Calculations on Ir in an interstitial position in sapphire (aluminium oxide) (charge -2, spin 1/2, about C1 symmetry, nucleus: Al with 6 O at 1.84 to 1.99 Å, 4.37 Å from the atom with the most spin) with HSE06 (remark: a lower, rearranged state exists) yield an e²qQ/h of ²⁷Al of -4.78 MHz, a η_EFG of 0.59, a local spin population from Voronoi analysis of 0.011 electrons, a s-projected spin magnetization within the atom's PAW sphere of 0.004 electrons, a PAW-sphere p spin population of the atom of 0.005 electrons and a d-orbital spin population in the atom's PAW sphere of 0.002 electrons.

Calculations on Mg on Al's site next to Ti on Al's site in wurtzite AlN (space group P63mc) (charge -1, spin 1/2, about Cs symmetry, nucleus: Al with 4 N at 1.84 to 1.90 Å, 3.12 Å from the atom with the most spin, mean of 2 alike) with PBEsol on HSE06 geometries yield an e²qQ/h of ²⁷Al of 2.91 MHz and a local spin population from Voronoi analysis of 0.004 electrons.